When the 119Sn Mössbauer spectrum of CaSnO3 (Cmcm) is calculated with r2SCAN, the isomer shift against CaSnO3 or SnO2 (Sn) is 0.20 mm/s, the quadrupole splitting (Sn) is -0.48 mm/s, the field gradient Vzz (Sn) is 5.72 ×10²¹ V/m² and the field gradient's asymmetry (Sn) is 0.34. When the Mössbauer hyperfine parameters of 119Sn in orthorhombic Sc4SnSbN (No. 63) is calculated with r2SCAN, the isomer shift against CaSnO3 or SnO2 (Sn) is 1.74 mm/s, the quadrupole splitting (Sn) is 0.23 mm/s, the field gradient Vzz (Sn) is -2.79 ×10²¹ V/m² and the field gradient's asymmetry (Sn) is 0.04. We ran r²SCAN+rVV10 on the Mössbauer hyperfine parameters of 119Sn in orthorhombic Sr3SnN (strontium tin nitride) (No. 65) and found that its isomer shift against CaSnO3 or SnO2 (Sn) is 1.88 mm/s, its quadrupole splitting (Sn) is -2.10 mm/s, its field gradient Vzz (Sn) is 24.5 ×10²¹ V/m² and its field gradient's asymmetry (Sn) is 0.44. We ran r2SCAN on the Mössbauer hyperfine parameters of 119Sn in monoclinic Ag-Au-Sn compound Ag4Au3Sn2 (No. 12) and found that its isomer shift against CaSnO3 or SnO2 (Sn) is 2.31 mm/s, its quadrupole splitting (Sn) is 0.61 mm/s, its field gradient Vzz (Sn) is -6.68 ×10²¹ V/m² and its field gradient's asymmetry (Sn) is 0.78. When the Mössbauer hyperfine parameters of 119Sn in monoclinic La8Sn2Ge (lanthanum tin germanide) (No. 12) is calculated with r2SCAN, the isomer shift against CaSnO3 or SnO2 (Sn) is 1.83 mm/s, the quadrupole splitting (Sn) is 0.49 mm/s, the field gradient Vzz (Sn) is -5.41 ×10²¹ V/m² and the field gradient's asymmetry (Sn) is 0.78. We ran r²SCAN+rVV10 on the Mössbauer hyperfine parameters of 119Sn in orthorhombic LaAgSnSe3 (lanthanum silver tin selenide) (No. 62) and found that its isomer shift against CaSnO3 or SnO2 (Sn) is 3.75 mm/s, its quadrupole splitting (Sn) is 0.52 mm/s, its field gradient Vzz (Sn) is -6.17 ×10²¹ V/m² and its field gradient's asymmetry (Sn) is 0.32. When the Mössbauer hyperfine parameters of 119Sn in orthorhombic Ba-In-Ga-Sn compound BaInGa2Sn (No. 44) is calculated with r2SCAN, the isomer shift against CaSnO3 or SnO2 (Sn) is 1.96 mm/s, the quadrupole splitting (Sn) is -0.18 mm/s, the field gradient Vzz (Sn) is 1.96 ×10²¹ V/m² and the field gradient's asymmetry (Sn) is 0.87. When the 119Sn Mössbauer spectrum of Ag8Zn2Sn (C2/m) is calculated with r2SCAN, the isomer shift against CaSnO3 or SnO2 (Sn) is 2.01 mm/s, the quadrupole splitting (Sn) is -0.71 mm/s, the field gradient Vzz (Sn) is 8.60 ×10²¹ V/m² and the field gradient's asymmetry (Sn) is 0.12. When the Mössbauer hyperfine parameters of 119Sn in triclinic Ag-In-Sn compound Ag5In2Sn2 (No. 2) is calculated with r2SCAN, the isomer shift against CaSnO3 or SnO2 (Sn) is 2.46 mm/s, the quadrupole splitting (Sn) is 0.70 mm/s, the field gradient Vzz (Sn) is -8.44 ×10²¹ V/m² and the field gradient's asymmetry (Sn) is 0.12. When the 119Sn Mössbauer spectrum of Sc4SnGeN (Cmcm) is calculated with r2SCAN, the isomer shift against CaSnO3 or SnO2 (Sn) is 1.77 mm/s, the quadrupole splitting (Sn) is 0.34 mm/s, the field gradient Vzz (Sn) is -4.12 ×10²¹ V/m² and the field gradient's asymmetry (Sn) is 0.19. We ran r2SCAN on the 119Sn Mössbauer spectrum of Yb2SnGe2 (P4/mbm) and found that its isomer shift against CaSnO3 or SnO2 (Sn) is 2.28 mm/s, its quadrupole splitting (Sn) is 1.59 mm/s, its field gradient Vzz (Sn) is -19.1 ×10²¹ V/m² and its field gradient's asymmetry (Sn) is 0.00. When the 119Sn Mössbauer spectrum of CsHoSnCl6 (P312) is calculated with r²SCAN+rVV10, the isomer shift against CaSnO3 or SnO2 (Sn) is 4.38 mm/s, the quadrupole splitting (Sn) is -0.10 mm/s, the field gradient Vzz (Sn) is 1.18 ×10²¹ V/m² and the field gradient's asymmetry (Sn) is 0.00. When the Mössbauer hyperfine parameters of 119Sn in triclinic Ag-Au-Sn compound Ag3Au4Sn2 (No. 2) is calculated with r2SCAN, the isomer shift against CaSnO3 or SnO2 (Sn) is 2.30 mm/s, the quadrupole splitting (Sn) is -0.28 mm/s, the field gradient Vzz (Sn) is 3.31 ×10²¹ V/m² and the field gradient's asymmetry (Sn) is 0.22. We ran r2SCAN on the Mössbauer hyperfine parameters of 119Sn in tetragonal Ni-Ga-Sn compound Ni9Ga2Sn (No. 123) and found that its isomer shift against CaSnO3 or SnO2 (Sn) is 1.41 mm/s, its quadrupole splitting (Sn) is -0.17 mm/s, its field gradient Vzz (Sn) is 2.07 ×10²¹ V/m² and its field gradient's asymmetry (Sn) is 0.00. We ran r2SCAN on the Mössbauer hyperfine parameters of 119Sn in tetragonal Ba-Ag-Zn-Sn compound BaAgZnSn2 (No. 119) and found that its isomer shift against CaSnO3 or SnO2 (Sn) is 1.97 mm/s, its quadrupole splitting (Sn) is -0.75 mm/s, its field gradient Vzz (Sn) is 8.76 ×10²¹ V/m² and its field gradient's asymmetry (Sn) is 0.47. When the Mössbauer hyperfine parameters of 119Sn in tetragonal SrSnS2F (No. 129) is calculated with r2SCAN, the isomer shift against CaSnO3 or SnO2 (Sn) is 2.51 mm/s, the quadrupole splitting (Sn) is 1.60 mm/s, the field gradient Vzz (Sn) is -19.3 ×10²¹ V/m² and the field gradient's asymmetry (Sn) is 0.00. When the Mössbauer hyperfine parameters of 119Sn in orthorhombic Sc-Sn compound ScSn (No. 63) is calculated with r2SCAN, the isomer shift against CaSnO3 or SnO2 (Sn) is 1.90 mm/s, the quadrupole splitting (Sn) is 1.03 mm/s, the field gradient Vzz (Sn) is -11.9 ×10²¹ V/m² and the field gradient's asymmetry (Sn) is 0.57. When the Mössbauer hyperfine parameters of 119Sn in orthorhombic Sc-Ru-Sn compound Sc8RuSn2 (No. 71) is calculated with r2SCAN, the isomer shift against CaSnO3 or SnO2 (Sn) is 1.56 mm/s, the quadrupole splitting (Sn) is 0.31 mm/s, the field gradient Vzz (Sn) is -3.58 ×10²¹ V/m² and the field gradient's asymmetry (Sn) is 0.53. When the Mössbauer hyperfine parameters of 119Sn in cubic Ga-Sn compound Ga3Sn (No. 225) is calculated with r2SCAN, the isomer shift against CaSnO3 or SnO2 (Sn) is 2.65 mm/s and the quadrupole splitting (Sn) is 0.00 mm/s. When the 119Sn Mössbauer spectrum of NiRuZnSn (F-43m) is calculated with r2SCAN, the isomer shift against CaSnO3 or SnO2 (Sn) is 1.25 mm/s and the quadrupole splitting (Sn) is 0.00 mm/s. We ran r²SCAN+rVV10 on the Mössbauer hyperfine parameters of 119Sn in monoclinic RbSnClF2 (No. 8) and found that its isomer shift against CaSnO3 or SnO2 (Sn) is 3.44 mm/s, its quadrupole splitting (Sn) is 1.84 mm/s, its field gradient Vzz (Sn) is -21.8 ×10²¹ V/m² and its field gradient's asymmetry (Sn) is 0.30. We ran r2SCAN on the 119Sn Mössbauer spectrum of Ni2AuSn2Sb2 (R-3m) and found that its isomer shift against CaSnO3 or SnO2 (Sn) is 2.25 mm/s, its quadrupole splitting (Sn) is -0.58 mm/s, its field gradient Vzz (Sn) is 6.94 ×10²¹ V/m² and its field gradient's asymmetry (Sn) is 0.00. When the Mössbauer hyperfine parameters of 119Sn in foordite (tin niobate) is calculated with r2SCAN, the isomer shift against CaSnO3 or SnO2 (Sn) is 3.41 mm/s, the quadrupole splitting (Sn) is 1.66 mm/s, the field gradient Vzz (Sn) is -19.8 ×10²¹ V/m² and the field gradient's asymmetry (Sn) is 0.23. When the Mössbauer hyperfine parameters of 119Sn in tetragonal Sc-Ru-Sn compound Sc4Ru5Sn (No. 123) is calculated with r2SCAN, the isomer shift against CaSnO3 or SnO2 (Sn) is 1.29 mm/s, the quadrupole splitting (Sn) is 0.62 mm/s, the field gradient Vzz (Sn) is -7.43 ×10²¹ V/m² and the field gradient's asymmetry (Sn) is 0.00.